Computed values

[SCAN+rVV10] SrP2O6 (P-31m) (remark: doubtful): hole effective mass (harmonic mean over directions) = 5.888 m0
[r²SCAN] CsZnAs (P63/mmc): hole effective mass (harmonic mean over directions) = 0.130 m0